According to r2SCAN on r2SCAN+rVV10 geometries, a substrate-free film of 6 cation layers cut parallel to (10-10) from a wurtzite-type AlN crystal (P63mc) (2×1 in-plane cell, uptake of 1 NH3 per face per 31 Å²) (remark: not checked against measurements; sensitive to the arrangement of H) has an absolute difference in E_vac between the top and bottom surfaces of 0.00 eV.